Calculations on monoclinic KClO3 in P21/m with r²SCAN yield a shear modulus μ of 10.4 GPa, a Young's modulus of 26.4 GPa, a Poisson's ratio ν of 0.27, a calculated density of 2.39 g/cm3, an incompressibility K of 17.9 GPa and a universal anisotropy factor A_U of 1.2. Experimentally, it has a density of 2.32 g/cm³ (monoclinic).

With r²SCAN, we obtain for Ba3Mg7Ag4 in C2/m a maximum ρλ over the transport axes of 30.5 ×10⁻¹⁶ Ω m².

Calculations on SrMn4O8 in C2/m with r2SCAN+U yield a hole eff. mass (8° from a) of 0.92 m0, a hole effective mass along the b axis of 2.5 m0 and a m_h at 8° to the (001) plane normal of 6.7 m0.

Calculations on Ti₄NbAl₃ in #123 with r²SCAN yield a bulk modulus B_0 of 128 GPa.